{"compound": "Mg₅ZnTe₆", "space_group": "P3̄1m", "system": "-2% uniaxial strain parallel to [0001]", "method": "DFT (r2SCAN)", "lowest zone-center optical phonon frequency (negative if imaginary) [cm⁻¹]": 46.93}
{"compound": "V₃GaO₈", "space_group": "Cm", "system": "-2.4% uniaxial strain parallel to [010]", "method": "DFT (PBEsol)", "lowest zone-center optical phonon frequency (negative if imaginary) [cm⁻¹]": 131.9}